With r²SCAN, we obtain for BeAg2SiTe4 (I-42m, #121) a volume of 28.2 Å³/atom.

Calculations on calcium zinc oxide (Ca4ZnO5) (I4/m, #87) with HSE06 yield a theoretical Eg^dir of 4.94 eV.

With HSE06, we obtain for Li2PbGeS4 (I-42m) a theoretical Eg^dir of 3.10 eV.

Calculations on the V2SiC (10-11) surface (P6_3/mmc, #194) with r²SCAN yield a specific surface energy of 2.31 J/m².

With Meep, on r²SCAN+rVV10, we obtain for the Na-Ga-Sn compound NaGa2Sn2 (I4/mmm, #139) an extinction ratio of the wire-grid polariser at a wavelength of 193 nm of 4.2 dB and a transmission of the wire grid at 193 nm of 27 %.

With r²SCAN, with independent particles, we obtain for LaIrIn2 (Cmcm) (gap: HSE06) a thickness needed to block 193 nm light to OD 3 of 55 nm, a thin-film refractive index (n) at λ = 193 nm of 1.39 and a film k at 193 nm of 2.00.

Calculations on ScP5O14 (Pnma) with r²SCAN yield a phonon mean free path at 50% cumulative lattice thermal conductivity at 300 K (BTE, r2SCAN) of 8.7 nm, a Tr(κL)/3 of the isotopically pure material at 300 K (BTE, r2SCAN functional) of 2.11 W/(m·K) and a r2SCAN BTE 4ph share of heat-carrying phonon scattering at T = 300 K of 13.4 %.

With r²SCAN, we obtain for ZrS (zirconium monosulfide) (P4/nmm, #129) a transport spin polarization (negative if minority spins dominate) of 0.00 %, a ħω_p (minimum over directions) of 2.68 eV, a plasma frequency maximized over polarization directions of 6.96 eV, a ρλ figure of merit of 9.6 10⁻¹⁶ Ω m², a (ρλ)_min (best transport axis) of 7.2 10⁻¹⁶ Ω m² and a resistivity times electron mean free path along the axis where the product is largest of 28.4 10⁻¹⁶ Ω m².

With r²SCAN, we obtain for the monoclinic iron germanide (31-1) surface a specific surface energy of 1.38 J/m².

Calculations on the Heusler SnMnRh2 (110) surface (Fm-3m, #225) with r²SCAN yield a specific surface energy of 1.56 J/m².

With r²SCAN, we obtain for VBO4 (C222_1, #20) a formation energy per atom of -2.48 eV per atom.

With Boltzmann equation in r²SCAN+rVV10, we obtain for AgInTeSe (Cc) a r2SCAN BTE coherent share of κ_lat at 300 K of 10.80 %, a κL anisotropy (max/min) at 300 K from the r²SCAN phonon BTE of 1.17, a worst-direction phonon thermal conductivity kph at 300 K (Boltzmann transport, r2SCAN) of 0.87 W/(m·K), a ⟨Γ/ω⟩ (phonon BTE, r2SCAN, 300 K) of 6.61 % and a BTE-calculated mean phonon thermal conductivity κph at 300 K using the r²SCAN functional of 0.92 W/(m·K).